DFT results

Task: estimate the HSE06 result for In10AlGaP12 [Cm].
Answer: alloy formation enthalpy from the Pm parent compounds In5AlP6 and In5GaP6 0.148 meV per atom